Experiment gives SiO2 (amorphous) a mean surface energy of 0.259 J/m² (296 K, surface enthalpy, dried precipitated silica gel, heat of solution calorimetry). the SiO2(001) surface [Pm] was studied in r²SCAN (remark: may be polar), where its surface energy equals 1.6 J m-2.

Within r²SCAN, the PbLa2Se4(112) surface [I-42d] is found to have a surface energy of 0.5 J m-2.

Within r²SCAN, a (0001)-oriented surface of calcium-intercalated graphite (CaC6) is found to have a surface energy of 0.4 J m-2.

The (100) surface of Cs2TlAs4P3 [Cc] was studied in r²SCAN+rVV10, where its surface energy equals 0.3 J m-2.

The (11-21) surface of CoBeB [P-62m] was studied in r²SCAN, where its surface energy equals 2.0 J m-2.

Within GGA-PBEsol, the Li3NiIr5Zn(113) surface [Cm] (non-spin-polarized) is found to have a surface energy of 2.0 J m-2.

Within r²SCAN, the NbNiIr(101) surface [Pnma] (non-spin-polarized) is found to have a surface energy of 2.5 J m-2.

The (10-14) surface of Sn3Ta4O13 [R3] was studied in r²SCAN, where its surface energy equals 1.0 J m-2.